Computed values

Crystal	Space group	Theory	Incompressibility [GPa]
In2Al2As3Sb	R3m, no. 160	SG4	57
Ti4InAl	P-6m2, no. 187	DFT (PBEsol)	119